DFT results

r2SCAN predicts that Cu2MgNd2 in No. 127 has an average vibrational frequency of the neodymium atoms of 85 cm⁻¹, an average vibrational frequency of the magnesium atoms of 177 cm⁻¹ and an average vibrational frequency of the copper atoms of 114 cm⁻¹.